DFT results

When Ho8FeRh4B12 (C2/m) is calculated with PBE, the energy of formation is -0.4 eV/atom.